1. pyrophanite (MnTiO₃): rev-vdW-DF2+U net magnetization 0.00 μB per atom
2. CdCl2-type CoCl₂, +0.8% [11-20] uniaxial strain: vdW-DF-C09 net magnetization 1.00 μB per atom